DFT results

Crystal, Case, Method, Remark, Net number of unpaired spins (0.3 Å apart), Net number of unpaired spins (0.5 Å apart)
pair of neutral S and Br atoms in vacuum, for the lowest-energy unrestricted determinant found, scalar-relativistic ωB97M-V, unlike r2SCAN's, 1, 3